cubic Ti3AlSi (#221) / PBEsol / heat of formation: 0.12 eV per atom
tetragonal SnWO5 (#107), under 15 GPa pressure / HSE06@PBE / calculated E_gap: 3.32 eV
tetragonal LiNiNbO4 (#95) / PBE+U / heat of formation: -2.41 eV per atom
BAlPSb (Pmm2) / PET-MAD-S 1.6 (machine-learned potential) / mean atomic volume: 19.1 Å3/atom